Calculated properties

According to PBEsol, the layered Ruddlesden-Popper perovskite Sr4Ti3O10 ((001) film at +1% biaxial strain, space group Fmm2) (remark: not checked against measurements; its symmetry isn't settled; a negative frequency is imaginary) has a lowest zone-center optical phonon (34-atom cell, no LO-TO splitting) of -20 cm-1 and a highest zone-center optical phonon (34-atom cell, no LO-TO splitting) of 808 cm-1.